Simulation summary

r2SCAN+rVV10 run on wz-CoO(0001) with 5.7 bridging OH nm⁻², as a model of the native oxide on cobalt, reaction [C4H9S]* + MoCl5 → Cl* + [C4H9S]MoCl4 at a full inhibitor layer of butanethiol (bound by BuSH + OH* → C4H9S* + H2O; 5.7 per nm²), less one molecule per cell,, 1.40 nm² periodic slab model (remark: not checked against measurements; other bonds change too) finished: reaction energy from the separated reactants to the separated products = -0.13 eV
r2SCAN+rVV10//rev-vdW-DF2 run on reaction Al(EtCp)* → Al* + (EtCp)* on Al-terminated RuAl(100) (remark: this method puts whole depositions too far uphill) finished: ΔE of reaction with adsorbates at infinite separation = 0.05 eV
optB88-vdW//r2SCAN+rVV10 run on hydroxylated m-ZrO2(-111) with 4.5 × 10¹⁴ bridging OH/cm², reaction O-[C3H9Si]* + Hf(NMe2)4 → O-Hf(NMe2)3* + [C3H9Si]NMe2 (Hf(NMe2)4 = tetrakis(dimethylamido)hafnium) at a full inhibitor layer of (dimethylamino)trimethylsilane (bound by SiMe3(NMe2) + H* → SiC3H9* + C2H7N; 3.0 per nm²), less one molecule per cell,, 1.33 nm² periodic slab model (remark: not checked against measurements; the separated products may be too high) finished: reaction energy from the separated reactants to the separated products = -0.56 eV
rev-vdW-DF2 run on the reaction AlH(CH3CH(CH3)O)* → AlH* + CH3CH(CH3)O* on Al-terminated Al3Ti(110) (remark: this method puts whole depositions too far uphill) finished: ΔE of reaction with adsorbates at infinite separation = 0.42 eV
RPBE//rev-vdW-DF2 run on CO2(ads) → CO(ads) + O(ads) on CoAl(110) with mixed Al/Co termination (remark: not checked against measurements) finished: ΔE of reaction with adsorbates at infinite separation = -1.52 eV
rev-vdW-DF2//r2SCAN+rVV10 run on bare CoSi2(111), ending in a Si-Co-Si trilayer, reaction BuSH → C4H8* + HS* + H* (in which further bonds part too; BuSH = butanethiol), 1.10 nm² cell (remark: not checked against measurements; other bonds change too) finished: reaction energy from the separated reactants to the adsorbed products = -1.20 eV
optB88-vdW//r2SCAN+rVV10 run on bare Mo(110) slab, reaction MoOF4 → MoOF4* (between the inhibitors) at a full inhibitor layer of butanethiol (bound by BuSH → C4H9S* + ½ H2; 5.9 per nm²), less one molecule per cell,, 1.54 nm² periodic slab model (remark: not checked against measurements; other bonds change too; the inhibitors move aside, over an unknown barrier) finished: reaction energy from the separated reactants to the adsorbed products = -3.01 eV
optB88-vdW//rev-vdW-DF2 run on conversion of adsorbed CH3N(CH3)CH2C(CH3)(O)O and adsorbed oxygen into adsorbed CH3N(CH3)CHC(CH3)(O)O and adsorbed OH on Cu(111) (remark: not checked against measurements) finished: ΔE of reaction with adsorbates at infinite separation = 0.21 eV